{"compound": "GaN(101̄0) clean surface", "system": "neutral O atom on N's site, 1.32 nm² cell", "method": "r²SCAN+rVV10", "remark": "the dopant has lost some of that site's bonds; the reference has a trapped carrier, so it depends on that one's depth", "mean length of the O atom's bonds to the host (in the third atomic layer) [Å]": 1.95}
{"compound": "a-In-Ga-O (cation ratio In:Ga = 1:1)", "system": "In atom (bonded to 5 O; 3.44 Å from the defect) at an O vacancy holding one H (charge -1; as H on metal; the missing O was bonded to 3 In; nearest metals In at 1.7 Å, In at 1.9 Å, In at 2.4 Å, Ga at 3.4 Å and In at 3.4 Å)", "method": "LAK on r²SCAN geometries", "remark": "such values missed their lab check, which had only other elements; a learned potential made the glass; metals trap two of the electrons, and in HSE06 such forms are almost never as stable as charge +1", "quadrupole coupling C_Q of ¹¹⁵In [MHz]": 321}
{"compound": "substitutional nitrogen impurity (N_O) in amorphous In-Ga-Zn-O of composition In:Ga:Zn = 10:1:1", "system": "at an O site originally bonded to In at 2.09 Å, In at 2.15 Å, In at 2.18 Å", "method": "hybrid DFT (HSE06)", "remark": "a learned potential made the glass; not checked against measurements, and a related check on crystals missed; a single hole may be bound too weakly; one site in one model", "transition level below conduction band (+1/0) [eV]": 0.58, "transition level below conduction band (0/-1) [eV]": 0.24, "transition level above valence band (+1/0) [eV]": 1.49, "transition level above valence band (0/-1) [eV]": 1.84}
{"compound": "TiN", "space_group": "Fm-3m", "system": "F trapped at a vacancy of N, F next to 6 Ti and 12 N, including the vacancy's formation, F taken from HF with release of H2, removed N referred to the pure element", "method": "RPBE on rescaled r²SCAN geometries", "remark": "not checked against measurements", "solution energy (without zero-point energy) [eV]": 2.13, "solution energy (with zero-point energy from r2SCAN) [eV]": 2.07}
{"compound": "two-atom system of uncharged Mn and Rh in free space", "system": "lowest electronic state found, spin-unrestricted", "method": "scalar-relativistic r²SCAN", "expectation value of S² (0.6 Å apart)": 2.02, "expectation value of S² (0.7 Å apart)": 6.03, "expectation value of S² (0.8 Å apart)": 6.06, "expectation value of S² (0.9 Å apart)": 6.09, "expectation value of S² (1 Å apart)": 2.19, "expectation value of S² (1.1 Å apart)": 2.01}
{"compound": "gas-phase reaction BCl → B + Cl", "method": "a collision-limit estimate on r²SCAN-D4//PBE0-D3(BJ)", "remark": "not checked against measurements", "log10 of an upper bound on the high-pressure rate constant in s⁻¹ (200 °C)": -40.8, "log10 of an upper bound on the high-pressure rate constant in s⁻¹ (300 °C)": -30.9, "log10 of an upper bound on the high-pressure rate constant in s⁻¹ (400 °C)": -24.0}
{"compound": "V_O in a-In-Ga-Zn-O (In:Ga:Zn = 1:1:4)", "system": "156-atom sample no. 1", "method": "DD-PBE0 + transition-state theory with r²SCAN prefactors", "remark": "a learned potential made the glass; not checked against measurements", "activation energy of the defect's diffusivity (charge +2, 100 to 400 °C) [eV]": 1.72, "log10 of the diffusivity's Arrhenius prefactor in cm²/s (charge +2, 100 to 400 °C)": -1.5}
{"compound": "solute Si at the coherent Rh(111)/Ru(0001) heterointerface", "system": "one solute atom per 0.75 nm², matched at 1:1 surface cells, rotated by 0°, Ru strained by -0.6% and -0.6%", "method": "RPBE", "remark": "the same calculation in r2SCAN missed its lab check; an idealized interface, with no sites tried inside the Ru; the conductor would break within itself first", "Rice-Wang change in the work of separation per solute atom (negative if embrittling) (solute on the Ru fracture surface) [eV]": 0.38}
{"compound": "t-phase Hf₀.₅Zr₀.₅O₂ (P42/nmc) with 12.5% In (cation-site basis) and 3.12% compensating O vacancies (O-site basis)", "system": "stress-free, one quasi-random Hf14Zr14In4O62 cell", "method": "DFT (r2SCAN)", "remark": "the same calculation in r2SCAN+rVV10 missed its lab check; the tetragonal cell has distorted in this method", "energy relative to the polar Pca21 phase [meV per formula unit]": 6.8}
{"compound": "gaseous CH3OCH2C(CH3)OH", "method": "ωB97M-V//ωB97X-D3(BJ)", "remark": "not checked against measurements", "adiabatic electron affinity [eV]": 0.08}
{"compound": "AlIr", "space_group": "Pm3̄m, no. 221", "system": "iridium self-interstitial (Irᵢ)", "method": "r²SCAN + transition-state theory with r²SCAN vibrations", "remark": "this method missed its lab check on diffusion in compounds", "log10 of the defect's own diffusion coefficient in cm²/s at 300 °C": -7.2}
{"compound": "amorphous indium gallium zinc oxide with an atomic ratio of In:Ga:Zn = 2:1:1", "system": "H atom (neighbours In at 1.84 Å (which has 5 O), Zn at 1.86 Å (4 O), Zn at 1.87 Å (4 O); nearest O at 2.33 and 2.37 Å) at interstitial H (charge -1; as H on metal; nearest metals In at 1.8 Å, Zn at 1.9 Å, Zn at 1.9 Å, Zn at 2.3 Å and Ga at 3.2 Å)", "method": "HSE06 on r²SCAN geometries", "remark": "such values missed their lab check, which had only other elements; a learned potential made the glass; usually not the lowest form at this charge", "quadrupole coupling C_Q of ²H [MHz]": 0.046, "field-gradient asymmetry η": 0.69}